Calculated properties

Crystal  Symmetry  Case  Functional  Remark  Principal ¹⁸¹Ta hyperfine value (smallest in size) [MHz]  Principal ¹⁸¹Ta hyperfine value (middle in size) [MHz]  Principal ¹⁸¹Ta hyperfine value (largest in size) [MHz]
HfO4Zr  Pc, #7  Ta_Hf defect, polar orthorhombic phase, Hf and Zr in alternate (001) planes, charge 0, spin 1/2, about C1 symmetry, nucleus: Ta with 7 O at 2.03 to 2.27 Å, part of the defect and with the most spin  HSE06  transition-metal guests' couplings missed their lab check; much of the isotropic part may be the PAW potential's error; the PAW potential made test molecules' isotropic parts too large; the orbital term is left out, and may be large; the isotropic part lacks core polarization; in a test radical the isotropic part was over 25% off the all-electron value  -354  -427  -619